{"compound": "orthorhombic In₄P₃As", "space_group": "Amm2", "method": "MACE-MPA-0+D3(BJ) (machine-learned potential)", "shear modulus (Hill average) [GPa]": 25.85, "Young's modulus (Hill average) [GPa]": 68.88, "Poisson's ratio (Hill average)": 0.332, "Vickers hardness (empirical estimate) [GPa]": 3.903, "longitudinal speed of sound in a polycrystal [km/s]": 4.584, "transverse speed of sound in a polycrystal [km/s]": 2.297}
{"compound": "cubic ScN", "space_group": "Fm3̄m", "system": "same cell size and shape as TiN", "method": "SevenNet-0 (machine-learned potential)", "shear modulus (Hill average) [GPa]": 135.4, "Young's modulus (Hill average) [GPa]": 368.9, "elastic constant C11 [GPa]": 774.5, "elastic constant C12 [GPa]": 280.1, "elastic constant C44 [GPa]": 88.42, "Poisson's ratio (Hill average)": 0.362}
{"compound": "monoclinic Co₄GeSi₃", "space_group": "P2₁", "method": "SevenNet-l3i5 (machine-learned potential)", "shear modulus (Hill average) [GPa]": 70.02, "Young's modulus (Hill average) [GPa]": 187.6}
{"compound": "hexagonal RhPtCu₆", "space_group": "P6̄m2", "method": "MACE-MPA-0 (machine-learned potential)", "shear modulus (Hill average) [GPa]": 47.53, "Young's modulus (Hill average) [GPa]": 129.2, "elastic constant C11 [GPa]": 222.7, "elastic constant C12 [GPa]": 139.9, "elastic constant C13 [GPa]": 96.28, "elastic constant C33 [GPa]": 262.9}
{"compound": "tetragonal Bi₂O₂Se", "space_group": "I4/mmm", "method": "DFT (PBE)", "shear modulus (Hill average) [GPa]": 25.24, "Young's modulus (Hill average) [GPa]": 68.24, "elastic constant C11 [GPa]": 148.4, "elastic constant C12 [GPa]": 67.56, "elastic constant C13 [GPa]": 39.75, "experiment": "Young's modulus 59.9 GPa"}
{"compound": "trigonal RuCo₈Ni", "space_group": "P3m1", "method": "PET-OMat-S (machine-learned potential)", "shear modulus (Hill average) [GPa]": 97.21, "Young's modulus (Hill average) [GPa]": 246.8, "elastic constant C11 [GPa]": 325.3, "elastic constant C12 [GPa]": 128.0, "elastic constant C13 [GPa]": 91.24, "elastic constant C33 [GPa]": 333.0}
{"compound": "monoclinic Ge₆Sn₂Se₇Te", "space_group": "Pm", "method": "PET-OMAD-S (machine-learned potential)", "shear modulus (Hill average) [GPa]": 23.69, "Young's modulus (Hill average) [GPa]": 59.93, "Poisson's ratio (Hill average)": 0.265, "longitudinal speed of sound in a polycrystal [km/s]": 3.532, "transverse speed of sound in a polycrystal [km/s]": 1.998, "elastic Debye temperature [K]": 230.4}
{"compound": "Mg4GeSiO8", "space_group": "P3m1", "method": "rigid-ion Morse (force field)", "shear modulus (Hill average) [GPa]": 49.34, "Young's modulus (Hill average) [GPa]": 128.7, "elastic constant C11 [GPa]": 145.8, "elastic constant C12 [GPa]": 80.87, "elastic constant C13 [GPa]": 64.84, "elastic constant C33 [GPa]": 311.9}
{"compound": "trigonal Te", "space_group": "P3₂21", "method": "PBE+D3(BJ)", "shear modulus (Hill average) [GPa]": 24.07, "Young's modulus (Hill average) [GPa]": 59.25, "energy relative to the P3121 structure [meV/atom]": 0.00, "Poisson's ratio (Hill average)": 0.231, "experiment": "shear modulus 16.7 GPa (polycrystal, 298 K), Young's modulus 42 GPa (hexagonal), Poisson's ratio 0.33 (hexagonal)"}
{"compound": "hexagonal NaZn₂", "space_group": "P6/mmm", "method": "PET-OMAD-S (machine-learned potential)", "shear modulus (Hill average) [GPa]": 19.81, "Young's modulus (Hill average) [GPa]": 49.63, "elastic constant C11 [GPa]": 85.44, "elastic constant C12 [GPa]": 17.06, "elastic constant C13 [GPa]": 24.07, "elastic constant C33 [GPa]": 31.51}
{"compound": "trigonal TaWCrN₃", "space_group": "P3m1", "method": "MACE-MPA-0 (machine-learned potential)", "shear modulus (Hill average) [GPa]": 120.9, "Young's modulus (Hill average) [GPa]": 317.9, "elastic constant C11 [GPa]": 477.7, "elastic constant C12 [GPa]": 200.5, "elastic constant C13 [GPa]": 178.1, "elastic constant C33 [GPa]": 511.2}
{"compound": "ZrO2", "space_group": "Pca21", "method": "RPBE", "shear modulus (Hill average) [GPa]": 81.97, "Young's modulus (Hill average) [GPa]": 206.6, "energy relative to the rutile structure [meV/atom]": 7.22, "Poisson's ratio (Hill average)": 0.260, "longitudinal speed of sound in a polycrystal [km/s]": 6.639, "experiment": "ZrO2 (baddeleyite, P21/c): shear modulus 97 GPa; ZrO2 (phase not stated): Young's modulus 200 GPa, Poisson's ratio 0.31 (engineering ceramic), longitudinal speed of sound 7020 m/s (ceramic, sample density 5.70 g/cm3)"}